Computed values

formula & space group & case & method & result \\
\hline
Al$_2$IrLa (11$\bar{2}$0) surface & R3m & film 6.5 angstroms in thickness & r2SCAN & mean distance to the closest neighbouring atom 2.583 Å; film thickness measured between the outermost atomic centers 4.670 Å; minimum atomic pair distance r$_{min}$ 2.466 Å \\
Hf$_2$PSe (11$\bar{2}$0) surface & R3m & film 3.6 angstroms in thickness & r2SCAN & mean distance to the closest neighbouring atom 2.524 Å; film thickness measured between the outermost atomic centers 2.938 Å; minimum atomic pair distance r$_{min}$ 2.475 Å \\
yttrium(III) selenide (001) surface & Fddd & film 6.0 angstroms in thickness & HSE06 & mean distance to the closest neighbouring atom 2.758 Å; film thickness measured between the outermost atomic centers 3.998 Å; minimum atomic pair distance r$_{min}$ 2.718 Å \\
WTa (311) surface & Fd$\bar{3}$m & film 5.8 angstroms in thickness & r2SCAN & mean distance to the closest neighbouring atom 2.634 Å; film thickness measured between the outermost atomic centers 5.053 Å; minimum atomic pair distance r$_{min}$ 2.499 Å \\
Mo$_2$WTaC$_4$ (11$\bar{2}$0) surface & P3m1 & film 5.8 angstroms in thickness & r2SCAN & mean distance to the closest neighbouring atom 2.082 Å; film thickness measured between the outermost atomic centers 4.391 Å; minimum atomic pair distance r$_{min}$ 2.010 Å \\
diphosphorus trisulfide & Pmn2$_1$ & ultrathin sheet, 2 ML & HSE06+D3 & mean distance to the closest neighbouring atom 2.112 Å; thickness excluding van der Waals radii 7.742 Å; average layer spacing d$_{avg}$ 5.343 Å \\
Ni3Sb2As2 & P21/c & (010) surface, 9.5 Å film & r2SCAN & mean distance to the closest neighbouring atom 2.372 Å; film thickness measured between the outermost atomic centers 8.312 Å; minimum atomic pair distance r$_{min}$ 2.279 Å \\
AuBa$_2$O$_2$Br (11$\bar{2}$0) surface & R$\bar{3}$m & film 4.3 angstroms in thickness & HSE06 & mean distance to the closest neighbouring atom 2.337 Å; film thickness measured between the outermost atomic centers 2.339 Å; minimum atomic pair distance r$_{min}$ 1.986 Å \\
Rb$_2$GeClBr$_3$ (100) surface & Immm & film 7.8 angstroms in thickness & HSE06 & mean distance to the closest neighbouring atom 2.908 Å; film thickness measured between the outermost atomic centers 5.322 Å; minimum atomic pair distance r$_{min}$ 2.493 Å \\
Nb-V-Pt compound Nb$_6$VPt & No. 139 & (100) facet, slab thickness = 11.4 Å & r2SCAN & mean distance to the closest neighbouring atom 2.721 Å; film thickness measured between the outermost atomic centers 9.190 Å; minimum atomic pair distance r$_{min}$ 2.656 Å \\
Cs2NbBr2I4 & C2/m & (110) surface, 13.6 Å film & r2SCAN & mean distance to the closest neighbouring atom 2.937 Å; film thickness measured between the outermost atomic centers 11.71 Å; minimum atomic pair distance r$_{min}$ 2.533 Å \\
KNaNbOF5 & P4/nmm & (100) surface, 8.9 Å film & r2SCAN & mean distance to the closest neighbouring atom 2.046 Å; film thickness measured between the outermost atomic centers 8.577 Å; minimum atomic pair distance r$_{min}$ 1.721 Å \\
InAg (100) surface & P2$_1$/m & film 6.5 angstroms in thickness & PBEsol & mean distance to the closest neighbouring atom 2.779 Å; film thickness measured between the outermost atomic centers 4.424 Å; minimum atomic pair distance r$_{min}$ 2.762 Å \\
Co$_5$Ta (100) surface & Cmmm & film 7.1 angstroms in thickness & r2SCAN & mean distance to the closest neighbouring atom 2.451 Å; film thickness measured between the outermost atomic centers 5.620 Å; minimum atomic pair distance r$_{min}$ 2.390 Å \\
La$_2$SbTe$_3$ (100) surface & P4/nmm & film 6.6 angstroms in thickness & r2SCAN & mean distance to the closest neighbouring atom 3.134 Å; film thickness measured between the outermost atomic centers 4.588 Å; minimum atomic pair distance r$_{min}$ 3.058 Å \\
BiAu (001) surface & Fddd & film 11.6 angstroms in thickness & r2SCAN & mean distance to the closest neighbouring atom 2.856 Å; film thickness measured between the outermost atomic centers 8.854 Å; minimum atomic pair distance r$_{min}$ 2.817 Å \\